First-principles data

compound, symmetry, system, theory, remark, result
GaSb, "F4̄3m, #216", "uniaxial tension along [100] superimposed on a constant hydrostatic pressure of 4 GPa, other stress components relaxed, stress and strain relative to the hydrostatic state", PBEsol, not checked against measurements, ideal tensile strength (first maximum of the true stress) 13.0 GPa; engineering tensile strain at peak stress 23.8 %
TiSi2, P6222, "C40 structure, in tension along [10-10], other stresses relaxed", RPBE, the same calculation in r2SCAN missed its lab check, ideal tensile strength (first maximum of the true stress) 21.0 GPa